| Compound | Space group | Method | Calculated band gap E$_{g}$ [eV] |
|---|---|---|---|
| tetragonal Rh$_{2}$NiZn$_{3}$ | P4/mmm | WC | 0.00 |
| tetragonal NiAg$_{2}$Cu$_{4}$ | I4mm | DFT (LDA) | 0.00 |